First-principles data

ZnNiFeTi (F-43m), with the lattice vectors of TiFeNiAl / WC / density of states within about 0.2 eV of the Fermi energy: 0.323 states/eV per atom / mean Fermi velocity ⟨v_F⟩: 2.771 10⁵ m/s / highest spin magnetic moment among all atomic sites: 0.000 Bohr magnetons
Zn2CuPdSr4 (P-6m2), with the lattice vectors of Ba4PdCuZn2 / BEEF-vdW / density of states within about 0.2 eV of the Fermi energy: 0.749 states/eV per atom
Al5Ru3Ti (Imm2), at 7.5 GPa / GGA-PBEsol / density of states within about 0.2 eV of the Fermi energy: 0.421 states/eV per atom
SnSi8C (R3m), -2.4% uniaxial strain along [11-20] / optB86b-vdW / density of states within about 0.2 eV of the Fermi energy: 0.119 states/eV per atom
AlMo4GeC2 (P-6m2), -2.4% (10-10) biaxial strain / r²SCAN / density of states within about 0.2 eV of the Fermi energy: 0.524 states/eV per atom / total energy per atom referenced to zero strain: 19.24 meV/atom / mean biaxial stress (tension positive): -9.942 GPa
Ti4TaCrB4 (P3m1), on the lattice of Ti4TaCrC4 / r²SCAN / density of states within about 0.2 eV of the Fermi energy: 0.562 states/eV per atom / spin polarisation of the electronic states near the Fermi level: 8.47 % / highest spin magnetic moment among all atomic sites: 1.753 Bohr magnetons
Pd4Ni2Ge3 (Amm2), -2% (001) biaxial strain / SG4 / density of states within about 0.2 eV of the Fermi energy: 0.322 states/eV per atom
Mn2WB4 (Immm), under biaxial strain of +4.5% in the (010) plane, other dimensions fixed / r²SCAN / density of states within about 0.2 eV of the Fermi energy: 0.380 states/eV per atom / spin polarisation of the electronic states near the Fermi level: 6.65 % / highest spin magnetic moment among all atomic sites: 2.785 Bohr magnetons
Al3AuCoPdHf3 (P-6) / BEEF-vdW / density of states within about 0.2 eV of the Fermi energy: 0.423 states/eV per atom
Cu6AgPt (P4/mmm) / r²SCAN (remark: doubtful) / density of states within about 0.2 eV of the Fermi energy: 0.265 states/eV per atom
PtCu3Al6 (P3m1), -1.2% biaxial strain in the (0001) plane / AM05 / density of states within about 0.2 eV of the Fermi energy: 0.277 states/eV per atom
Y4O3 (I4/mmm) / DFT-LDA / density of states within about 0.2 eV of the Fermi energy: 0.615 states/eV per atom
V5Ge (P-62m), with the lattice vectors of Ti5Ge / GGA-PBEsol / density of states within about 0.2 eV of the Fermi energy: 1.649 states/eV per atom
1T-TiTe2 / r2SCAN+D3(BJ) / density of states within about 0.2 eV of the Fermi energy: 0.423 states/eV per atom / mean Fermi velocity ⟨v_F⟩: 4.038 10⁵ m/s
RhV (P4/mmm) / WC / density of states within about 0.2 eV of the Fermi energy: 1.083 states/eV per atom / mean Fermi velocity ⟨v_F⟩: 4.418 10⁵ m/s
TaSiAs (P3112) / SCAN (remark: doubtful: the average over energy may be far from the value at the Fermi level itself, and can even change the other way) / density of states within about 0.2 eV of the Fermi energy: 0.430 states/eV per atom